Computed values

With r2SCAN+D3(BJ)-ATM+SOC, we obtain for P incorporated on the Se sublattice (PSe) (site 5 of 5) in ordered Hf0.8Zr0.2SSe (#8) (1/10 substitution) a computed largest energy gap near the Fermi level of 0.820 eV and a computed energy of the lowest unoccupied state relative to the highest occupied state of 0.000 eV. With M05, we obtain for Hf incorporated on the Ta sublattice (HfTa) (site 1 of 2) in Ta2Bi4O11 (#2) (1/4 substitution) a computed largest energy gap near the Fermi level of 2.815 eV, a computed energy of the lowest unoccupied state relative to the highest occupied state of 1.577 eV, a total spin magnetic moment of the cell of 1 μ_B and a highest spin magnetic moment among all atomic sites of 0.207 μ_B. With r2SCAN meta-GGA, we obtain for YInSe2 (R3m) a computed largest energy gap near the Fermi level of 0.853 eV and a computed energy of the lowest unoccupied state relative to the highest occupied state of 0.853 eV. Calculations on CuPtBiS3 (P212121) with r2SCAN+SOC yield a computed largest energy gap near the Fermi level of 0.435 eV and a computed energy of the lowest unoccupied state relative to the highest occupied state of 0.435 eV. With DD-RSH-CAM, we obtain for rutile germania (#136) a computed largest energy gap near the Fermi level of 5.534 eV and a computed energy of the lowest unoccupied state relative to the highest occupied state of 5.534 eV. In experiments on it, the band gap is 4.68 eV (rutile). Calculations on neutral interstitial O (O_i) in strontium thioaluminate (#66) (28-atom supercell) with RS-DDH yield a computed largest energy gap near the Fermi level of 4.987 eV and a computed energy of the lowest unoccupied state relative to the highest occupied state of 4.987 eV. With PBEsol+D3, we obtain for MgNaSb (#129) a computed largest energy gap near the Fermi level of 1.058 eV and a computed energy of the lowest unoccupied state relative to the highest occupied state of 1.058 eV. Calculations on BiLaCa2O6 (#148) with HSE06 hybrid DFT yield a computed largest energy gap near the Fermi level of 4.060 eV and a computed energy of the lowest unoccupied state relative to the highest occupied state of 4.060 eV.